ordered Cd0.5Zn0.5S in I-42d by r²SCAN -> theoretical density 4.51 g/cc, decomposition energy ΔEd (compound minus competing phases) 8 meV/atom, energy of cohesion 3.00 eV/atom
Al2Ge2MoRe in P4mm by linear response in PBEsol -> λ 0.21
C4MgTa3 in Pm-3m by GGA-PBEsol -> logarithmic average phonon frequency ω_log 29.5 meV, London magnetic penetration depth of the defect-free crystal 48 nm, superconducting coherence length in the clean limit 127 nm, spread of SC gap Δ(k) over the FS 69 %, λ⟨ω²⟩ 1326 meV²
CsScSe4Sn in Pmma by r2SCAN+rVV10 -> ΔHf -1.26 eV/atom